Ag2CuIn (P3m1), at 5 GPa by DFT-LDA => density of states within about 0.2 eV of the Fermi level 0.257 states/eV per atom
ScSbSe2Te (R3m, no. 160), +0.75% uniaxial strain along [1-100] by DFT-LDA (remark: doubtful) => electron effective mass 0.49 m_e
Zn3PAs (Cmme, no. 67), at 8 GPa by GGA-PBEsol => volume 17.2 Å³/atom
GaCoMnV (P-43m, no. 215) by GGA-PBE => largest spin moment on one atom 0.690 μB
HfMoS4 (Pm), +1% biaxial strain in the (001) plane by PBE+D3(BJ) => longest distance from Hf to its first shell of neighbours 2.580 Å, strain normal to the (001) plane -0.517 %
Pb7SSe3Te3 (Cm, no. 8) by GGA-PBEsol (remark: doubtful: the gap is so narrow that the bands may be inverted) => hole mass (harmonic mean over directions) 0.109 m_e
YScN2 (C2/m), +0.8% uniaxial strain along [100] by GGA-PBEsol => lattice constant a 11.04 Å, lattice constant b 3.300 Å, lattice constant c 5.732 Å, density 5.232 g/cm³, mean distance to the nearest neighbour 2.287 Å, shortest distance from Y to its first shell of neighbours 2.318 Å
ordered Hf0.5Ti0.5O2 (Pmmm, no. 47), +1.5% uniaxial strain along [010], other dimensions held by r²SCAN => hole mass (harmonic mean over directions) 2.252 m_e, energy relative to the unstrained cell 3.477 meV/atom, uniaxial stress, positive in tension 6.774 GPa
ordered SnS0.5Se0.5 (R-3m, no. 166), -2% biaxial strain in the (10-10) plane by GGA-PBE => lowest optical phonon at the zone centre (negative if imaginary) -49.21 cm⁻¹
cubic CsO4Cl (F-43m, no. 216), +1% uniaxial strain along [110] by GGA-PBE => lowest optical phonon at the zone centre (negative if imaginary) 12.29 cm⁻¹, mean electronic relative permittivity 2.086, long-wavelength refractive index (mean over directions) 1.444 [experiment: unstrained CsO4Cl (Pnma): refractive index 1.48 (at 589 nm)]
In2CuNi3 (P-6m2, no. 187) by PET-OMat-S (machine-learned potential) => elastic constant C11 143.5 GPa, elastic constant C12 201.9 GPa, elastic constant C13 53.05 GPa, elastic constant C33 252.4 GPa, elastic constant C44 14.91 GPa
H12CuSnN2O6 (P-1), +3% biaxial strain in the (100) plane, other dimensions held by PBEsol+D3 => theoretical band gap 0.72 eV
Pb6SSe2Te3 (C2/m, no. 12), +1.2% biaxial strain in the (001) plane by PET-OMAD-S (machine-learned potential) => volume 30.6 Å³/atom
CaNa4CS (P-6m2, no. 187), +4.5% shear strain between [11-20] and [0001] by CHGNet 0.3.0 (machine-learned potential) (remark: doubtful: it relaxed to a cell whose proportions differ from the given one's by over 8%) => energy relative to the unstrained cell 1.860 meV/atom, shear stress 0.541 GPa
zinc zirconate (ZnZrO3) (Pm-3m, no. 221), at 6 GPa by rSCAN (remark: doubtful) => density of states within about 0.2 eV of the Fermi level 0.123 states/eV per atom
HfTi3O8 (P-4m2), +2.25% shear strain between [110] and [001] by MACE-MPA-0 (machine-learned potential) (remark: doubtful: the cells may differ in a second way, such as a distortion that only some of them made, so their differences needn't come from the stated change) => energy relative to the unstrained cell 0.699 meV/atom